| Compound | Symmetry | System | Functional | Remark | True stress at 15% tensile strain [GPa] | True stress at 17.5% tensile strain [GPa] | True stress at 20% tensile strain [GPa] | True stress at 21.2% tensile strain [GPa] | True stress at 22.5% tensile strain [GPa] | True stress at 23.8% tensile strain [GPa] |
|---|---|---|---|---|---|---|---|---|---|---|
| tetragonal ruthenia | P4$_{2}$/mnm | rutile-type structure, in tension along [001], other stresses relaxed | r2SCAN | past the first instability in r2SCAN | 52.6 | 56.0 | 57.7 | 58.2 | 57.7 | 55.7 |